Ti(CH3CH(CH3)OH)(CH3CH(CH3)O)3N adsorbed on N/Ti-terminated TiN(100) was studied in rev-vdW-DF2 (remark: this method missed its lab check), where its formation energy w.r.t. Ti(s) + CH₄(g) + H₂O(g) + NH₃(g) + H₂(g) equals 1.48 eV.
Within rev-vdW-DF2, CO on the Al-terminated (001) surface of θ-phase CuAl₂ is found to have a ΔZPE of adsorption of 0.04 eV, a Bader charge on the adsorbate (net) of -2.55 e, an adsorption-induced work function change at a coverage of one adsorbate per 1.46 nm² of 0.09 eV and a highest harmonic wavenumber of the adsorbate of 800 cm⁻¹.
Within r2SCAN on r2SCAN+rVV10 geometries, an N atom (bonded to H and 2 C) of intact adsorbed pyrrole on bare alpha-Al₂O₃ (0001) (coverage 0.73 per nm²) is found to have a ground-state Bader charge of N of -1.33 e, a QTAIM charge of N in the presence of the core hole, including the hole's charge of -1.28 e and a gain in QTAIM electron population of the adsorbate due to the core hole (exaggerates the charge transfer) of 0.12.
The reaction N-H* + Ru(acac)3 → N-Ru(acac)2* + Hacac (Ru(acac)3 = tris(acetylacetonato)ruthenium) on AlN(0001), with NH2 on three in four of the top Al atoms and NH3 on the rest (1.00 nm² cell) was studied in optB88-vdW//r2SCAN+rVV10 (remark: r2SCAN+rVV10 missed its lab check on barriers; a higher saddle may lie on the way; crowded by its periodic images; the polar slab has an unscreened field), where its activation barrier relative to the adsorbed state equals 1.13 eV and its apparent barrier (transition state vs. separated reactants) equals 0.01 eV.